Compound; Symmetry; System; Theory; Mean distance to the closest neighbouring atom [Å]; Average of the 3 shortest interatomic distances from the I site [Å]
rhombohedral I1 La1 Li1 N1; R3m; keeping the LiLaNBr lattice; PBEsol; 2.152; 2.620